Within DD-PBE0 on HSE06 geometries, the S–vacancy complex (S<sub>N</sub>–V<sub>N</sub>) in BN (F-43m, no. 216) (charge +1, spin 1/2, about Cs symmetry, nucleus: N with 4 B at 1.54 to 1.56 Å, 3.15 Å from the atom with the most spin, mean of 2 alike) (remark: a lower, rearranged state exists) is found to have an isotropic ¹⁴N hyperfine coupling a of 9.86 MHz, an axial ¹⁴N hyperfine coupling b (A∥ = a + 2b) of 1.20 MHz, a quadrupole coupling eQVzz/h of ¹⁴N of -0.22 MHz and a net spin on the atom (in its Voronoi cell) of 0.020 electrons.

A Ga atom (neighbours O at 1.84, 1.86, 1.87 and 1.89 Å; nearest metal In at 2.96 Å) in amorphous multicomponent oxide with In, Ga and Zn cations in a mole ratio of 2:1:2 (melt-quench model no. 5, without defects) was studied in r2SCAN meta-GGA (remark: not checked against measurements; a learned potential made the glass), where its initial-state Ga 1s binding-energy shift (relative to its element's mean in the defect-free film) equals -0.06 eV.

Within r2SCAN meta-GGA, an additional Ni atom in porous low-k organosilicate (SiCOH) containing two CH3 groups for every three Si (charge state q = 0, lowest-energy site per supercell, averaged over supercells) (remark: not checked against measurements; the glass is a bond-switching model) is found to have a solution energy (against bulk Ni) of 2.94 eV and a solution energy (against a free Ni atom) of -1.65 eV.

Within PW6B95-D3(BJ)//ωB97X-D3(BJ), the gas-phase oxygen transfer Ir(C2H4)(acac) + N2O → IrO(C2H4)(acac) + N2 (acac: acetylacetonate) (remark: the same calculation in ωB97M-V missed its lab check on activation energies; strong spin-orbit coupling is left out; a far lower saddle may exist) is found to have an activation enthalpy at 298 K (from separated reactants, triplet path) of 78.6 kJ/mol.